Calculated properties

Formula  Symmetry  Case  Theory  Remark  Result
amorphous InGaZnO4 quenched at 270 K/ps  -  O atom (bonded to 1 In, 1 Ga and 2 Zn; 3.85 Å from the defect) at interstitial H (charge -1; as H on metal; nearest metals Zn at 1.7 Å, In at 1.9 Å, Zn at 2.6 Å, Ga at 2.8 Å and Ga at 3.0 Å)  DFT (r2SCAN)  such values missed their lab check; a learned potential made the glass; usually not the lowest form at this charge  ¹⁷O QCC (C_Q) 4.21 MHz; EFG asymmetry parameter η 0.64
an O vacancy in amorphous In-Ga-Zn oxide (In:Ga:Zn = 3:1:1)  -  168-atom sample no. 1  DD-PBE0 + transition-state theory with r²SCAN prefactors  a learned potential made the glass; not checked against measurements  log10 D (cm²/s) at 100 °C, q = +2 -20.6; log10 D (cm²/s) at 200 °C, q = +2 -16.2; log10 D (cm²/s) at 300 °C, q = +2 -13.4; log10 D (cm²/s) at 400 °C, q = +2 -11.5
substitutional Ti on the Mo site next to Te vacancy in freestanding 2H-MoTe2 monolayer  -  -  rev-vdW-DF2  such values missed their lab check  (0/+) thermodynamic transition level above the valence band edge -0.11 eV; (0/+) thermodynamic transition level below the conduction band edge 1.22 eV; (+1/0) charge transition level relative to the vacuum level -5.19 eV; (-/0) thermodynamic transition level above the valence band edge 0.49 eV; (-/0) thermodynamic transition level below the conduction band edge 0.62 eV; (0/-1) charge transition level relative to the vacuum level -4.59 eV
CaAu2Si2  I4/mmm  r2SCAN structure  r²SCAN+SOC  -  resistivity–mean free path product for transport along a, constant-λ approximation 16.3 ×10⁻¹⁶ Ω m²; (ρ₀λ)_c, constant mean free path 13.5 ×10⁻¹⁶ Ω m²; ρ·λ (constant-MFP model, with ρ taken as 3/Tr σ) 15.2 ×10⁻¹⁶ Ω m²
otherwise H-covered Si(110)  -  reaction GeCl4(g) → GeCl3* + Cl* (dissociative adsorption) at two bonded surface atoms (bare Si and bare Si), 1.25 nm² cell  transition-state theory on HSE06-D3(BJ)//r²SCAN+rVV10  r2SCAN+rVV10 missed its lab check on barriers  log10 of the surface reaction rate constant in s⁻¹, starting from the adsorbed state, at 800 °C 11.6; log10 of the surface reaction rate constant in s⁻¹, starting from the adsorbed state, at 1000 °C 11.7
amorphous SiO2 with 4.1 OH per nm²  -  reaction O-H* + Ru(EtCp)2 → O-Ru(EtCp)* + EtCpH (Ru(EtCp)2 = bis(ethylcyclopentadienyl)ruthenium) at a full inhibitor layer of benzotriazole (bound by benzotriazole + OH* → C6H4N3* + H2O; 2.1 per nm²), less one molecule per cell,, 1.45 nm² cell, gas at 10 Pa  transition-state theory on r²SCAN+rVV10  not checked against measurements; one patch of a glass that a learned potential made; the reference layer relaxed to a lower form; the slab has a lower form; with estimated vibrations  250 °C desorption rate constant of the gaseous product, as log10(k/s⁻¹) 2.1; log10 of the gross forward rate per site in s⁻¹ at 250 °C, not corrected for the reverse reaction -8.8
the gas-phase ion-pair formation e⁻ + RhI2 → RhI⁺ + I⁻ + e⁻  -  -  ωB97M-V//ωB97X-D3(BJ)  not checked against measurements; a ground state's spin is unsure  Eth (thermochemical, 0 K) 7.11 eV
zinc blende BP  F-43m  As dopant on a P site (As_P), neutral, 1e20 defects/cm³  HSE06 (partly with r²SCAN force constants) + T-matrix and Boltzmann transport  the same calculation in r2SCAN missed its lab check  mean defect-induced phonon scattering rate at 1.5 THz 0.074 ns⁻¹; mean defect-induced phonon scattering rate at 2 THz 0.26 ns⁻¹; mean defect-induced phonon scattering rate at 3 THz 1.8 ns⁻¹; mean defect-induced phonon scattering rate at 4 THz 9.5 ns⁻¹; mean defect-induced phonon scattering rate at 6 THz 200 ns⁻¹; mean defect-induced phonon scattering rate at 8 THz 86 ns⁻¹
prereaction complex for the addition MoO2Br2(g) + NH3(g) → Mo(NH2O)(OH)Br2(g)  -  singlet  PW6B95-D3(BJ)//ωB97X-D3(BJ)  not checked against measurements  enthalpy minus the summed enthalpies of the isolated reactants, all at 298 K -60.7 kJ/mol
Si(OSiH3)2(SiH3)-H + HF(aq) (Si–H cleavage, Si native oxide cluster model)  -  3 further explicit waters, etchant at 1 mol/L, associative path  LC-ωPBE-D3(BJ)/SMD//B3LYP-D4  this method missed its lab check; the change with temperature is unreliable  log₁₀(k_TST/s⁻¹) per bond (80 °C, [etchant] = 1 M) -1.0
reaction Ti(C6H6)2(g) + 3/2 [AlCl3]2(g) + 9/2 H2(g) → Al3Ti(s) + 2 C6H6(g) + 9 HCl(g)  -  -  optB88-vdW//rev-vdW-DF2  this method missed its lab check, putting depositions too far uphill  electronic energy of reaction 10.22 eV; free energy change of the reaction at 200 °C, 1 bar of each gas 7.44 eV; free energy change of the reaction at 300 °C, 1 bar of each gas 6.87 eV; free energy change of the reaction at 400 °C, 1 bar of each gas 6.30 eV
gaseous BaO  -  name: barium monoxide  binary-encounter-Bethe (BEB) theory on Hartree-Fock orbitals with an ωB97M-V threshold  not checked against measurements; too low, as an outer core shell is left out  Maxwellian electron-impact ionization rate coefficient at Te = 2 eV 2.4e-15 m³/s; Maxwellian electron-impact ionization rate coefficient at Te = 3 eV 9.7e-15 m³/s; Maxwellian electron-impact ionization rate coefficient at Te = 5 eV 3.4e-14 m³/s; Maxwellian electron-impact ionization rate coefficient at Te = 10 eV 1e-13 m³/s
AlN(0001) with a mixed 3:1 NH2:NH3 termination, one group on every top Al atom  -  tetrakis(ethylmethylamido)hafnium adsorbed, 1.00 nm² cell  transition-state theory on ωB97M-V//r²SCAN+rVV10  not checked against measurements; crowded by its periodic images; the polar slab has an unscreened field  Arrhenius activation energy Ea,des for desorption of the intact molecule, T = 250 °C 1.03 eV; base-10 logarithm of the rate constant for desorption of the intact molecule in s⁻¹ at 150 °C 7.6; base-10 logarithm of the rate constant for desorption of the intact molecule in s⁻¹ at 250 °C 10.0; base-10 logarithm of the rate constant for desorption of the intact molecule in s⁻¹ at 350 °C 11.5; base-10 logarithm of the rate constant for desorption of the intact molecule in s⁻¹ at 450 °C 12.6
zinc blende GaN with Ti on 18.8% of the cation sites and compensating vacancies on 6.25% of the cation sites  -  stress-free, one quasi-random Ga36Ti9N48 cell  r²SCAN+rVV10  -  cell volume per cation 22.97 Å³
amorphous HfO2 with 6.7 OH per nm²  -  reaction C2H5O* + H* → EtOH at a full inhibitor layer of ethanol (bound by EtOH + OH* → C2H5O* + H2O; 5.9 per nm²), 1.19 nm² cell  rev-vdW-DF2//r²SCAN+rVV10  r2SCAN+rVV10 missed its lab check on layers' densities and losses; one patch of a glass that a learned potential made  activation energy barrier 0.48 eV; reaction energy to the adsorbed products 0.15 eV; energy change of reaction, with the gaseous product released from the surface 0.88 eV; energy cost of desorbing the volatile by-product 0.73 eV
gaseous AcOtBu  -  name: tert-butyl acetate  ωB97X-D3(BJ)  -  Hirshfeld q_min(CH3) 0.02 e; highest q_Hirshfeld among the CH3 groups 0.07 e; lowest Hirshfeld charge on any C atom not bonded to H 0.07 e; max. Hirshfeld charge per C atom bearing no H 0.21 e; lowest Hirshfeld partial charge on any O atom -0.28 e; most positive Hirshfeld charge on a single O atom -0.12 e